Simulation summary

| Crystal | Symmetry | Case | Theory | Electron affinity (EA) [eV] |
|---|---|---|---|---|
| MgZnO2 | P3m1 | (11-20) surface, 9.9 Å film | PBE+D3 | 3.36 |